compound; symmetry; system; functional; remark; isotropic hf interaction constant a of ⁶⁹Ga [MHz]; dipolar hyperfine coupling T(⁶⁹Ga) (A∥ = A_iso + 2T) [MHz]
wurtzite GaN; P6₃mc; complex of Mn substituting for Ga and a N monovacancy, charge +3, spin 2, about Cs symmetry, nucleus: Ga with 4 N at 1.93 to 1.99 Å, 3.12 Å from the atom with the most spin, mean of 2 alike; DD-PBE0 on HSE06 geometries; the isotropic part lacks core polarization; 15.9; 1.24
β-Ga₂O₃; C2/m; complex of S substituting for O and an O monovacancy, charge +1, spin 1/2, on the O site with 3 Ga at a mean 1.91 Å and the O site with 3 Ga at a mean 1.91 Å, about C1 symmetry, nucleus: Ga with 5 O at 1.93 to 2.09 Å and 1 S at 2.37 Å, 4.5 Å from the atom with the most spin; DD-PBE0 on HSE06 geometries; "this charge is never the stable one; the isotropic part lacks core polarization"; 117; 4.04